First-principles data

Formula & Case & Theory & Remark & Result \\
\hline
the reactant complex of the gas-phase ligand exchange Al(CH3)2Cl + Zn(C2H5)2 → Al(C2H5)(CH3)Cl + Zn(C2H5)(CH3) & singlet & ωB97M-V//ωB97X-D3(BJ) & not checked against measurements & enthalpy at 298 K relative to the separated reactants -61.1 kJ/mol \\
surface reaction Al(CH3)ClF_ads → AlClF_ads + CH3_ads at the Al/Ir-terminated (110) surface of IrAl & - & harmonic transition-state theory on RPBE//rev-vdW-DF2 & an earlier saddle may be higher & log10 of the forward rate constant in s⁻¹ (200 °C) 9.2; log10 of the forward rate constant in s⁻¹ (300 °C) 9.9; log10 of the forward rate constant in s⁻¹ (400 °C) 10.3; log10 of the backward rate constant in s⁻¹ (300 °C, per site at unit coverages) 7.7; log10 of the reaction probability per collision from the gas (300 °C) 0.0 \\
a-Si3N4 surface bearing 4.3 NH2 groups and 4.3 NH groups per nm² & reaction [C2H3O2]* + HfCpCl3 → Cl* + [C2H3O2]Hf(C5H5)Cl2 (HfCpCl3 = trichloro(cyclopentadienyl)hafnium) at a full inhibitor layer of acetic acid (bound by AcOH + NH2* → C2H3O2* + NH3; 4.3 per nm²), A = 1.16 nm² per cell & ωB97M-V//r2SCAN+rVV10 & not checked against measurements; from a constrained structure, not a true saddle; its edge-sharing tetrahedra may be unusually reactive; one patch of a glass that a learned potential made; the slab has a lower form; the true top may be higher & transition-state energy (relative to the separated reactants) 0.21 eV; activation barrier (from the adsorbed state) 1.48 eV \\
amorphous InGaZnO4 & O atom (bonded to 3 In and 1 Ga; 3.67 Å from the defect) at interstitial H (charge -1; as H on metal; nearest metals Ga at 1.6 Å, In at 2.5 Å, In at 2.8 Å, In at 3.1 Å and Ga at 3.2 Å) & HSE06 on r2SCAN geometries & such values missed their lab check; a learned potential made the glass; usually not the lowest form at this charge & quadrupole coupling C_Q of ¹⁷O 1.74 MHz \\